Computed values

Q: What does PBEsol give for Mn₄Ni₃Pd in #139?
A: The energy of mixing from MnPd and MnNi in the P4/mmm structure is 44.66 meV/atom.